{"formula": "Si-Si bond oxidation of SiH(OSiH₃)(SiH₃)-SiH₃ (cluster model of silicon's native oxide) by H₂O₂ with HF in aqueous solution", "case": "3 further explicit waters, etchant at 1 mol/L, its parts already together, multistep oxidation", "xc": "LC-ωPBE-D3(BJ)/SMD//B3LYP-D4", "remark": "this method missed its lab check; the change with temperature is unreliable", "log10 of the Eyring rate per bond in s⁻¹ (80 °C, 1 mol/L of preassociated etchant)": -7.3}
{"formula": "α-cristobalite SiO2(101) with 4.9 single silanols per nm²", "case": "band of the O-H stretch of OH bonded to Si (the higher in wavenumber of 2 such; one mode per cell) at the reacting site after the step O-HfCl3* + Me2NNH2 → O-HfCl2(NHNMe2)* + HCl (earlier: HfCl4 binds at O-H and loses Cl as HCl), 1.6 nm² cell", "xc": "rev-vdW-DF2", "remark": "the product may have lower forms", "mean length of the stretching bonds [Å]": 0.970}
{"formula": "amorphous InGaZnO_x (In/Ga/Zn molar ratio 1/2/1)", "case": "O atom (bonded to 1 In, 1 Ga and 2 Zn at 1.88 to 2.32 Å) (the higher in coupling of 2 such), defect-free, quenched sample 5", "xc": "LAK on r2SCAN geometries", "remark": "such values missed their lab check; a learned potential made the glass", "quadrupole coupling C_Q of ¹⁷O [MHz]": -1.89}
{"formula": "silicon-I", "case": "Au substitutional paired with a S substitutional, net spin 2 μB at charge +1 and 1 μB at charge 0", "xc": "HISS", "remark": "the spin is unsure; this method missed its lab check", "transition level above valence band (+1/0) [eV]": 0.69, "transition level below conduction band (+1/0) [eV]": 0.73}